DFT results

ωB97X-D3(BJ) run on gaseous ZnS⁺, doublet, cation of: zinc monosulfide finished: Zn–S separation = 2.142 angstrom